According to HSE, Sc2Te3 (C2/m, #12) has a minimum interatomic distance of 2.907 angstrom. According to r²SCAN, SrV2O6 (C2/c, #15) has a minimum interatomic distance of 1.644 angstrom. According to HSE, Sb2Se3 (P21/m, #11) has a minimum interatomic distance of 2.581 angstrom. At the HSE level, SrCa5Se6 (C2/m) shows a minimum interatomic distance of 2.937 angstrom. At the r²SCAN level, Ti2Al5 (C2/m, #12) shows a minimum interatomic distance of 2.776 angstrom. According to r²SCAN, Hf3ZnGa3 (C2/m, #12) has a minimum interatomic distance of 2.415 angstrom. According to HSE, lithium azide (LiN3) (C2/m) has a minimum interatomic distance of 1.164 angstrom. According to r²SCAN, Rh2In5 (C2/m, #12) has a minimum interatomic distance of 2.667 angstrom. At the r²SCAN level, WAs2 (C2/m) shows a minimum interatomic distance of 2.433 angstrom. According to r²SCAN, HfNb2Sn (P21/m, #11) has a minimum interatomic distance of 2.834 angstrom. According to r²SCAN, Hf3BSe3 (P21/m, #11) has a minimum interatomic distance of 2.358 angstrom. According to r²SCAN, Sc6PtSe5 (C2/m) has a minimum interatomic distance of 2.601 angstrom.